crystal	symmetry	method	Ag-site Vzz [×10²¹ V/m²]	Ag-site field-gradient asymmetry parameter	Zn-site Vzz [×10²¹ V/m²]	Zn-site field-gradient asymmetry parameter	magnitude of e²qQ/h at the Zn site [MHz]	highest ν_NQR(Zn) [MHz]
Sr8AgZn2	C2/m	r²SCAN	4.19	0.36	-1.83	0.59	5.39	1.53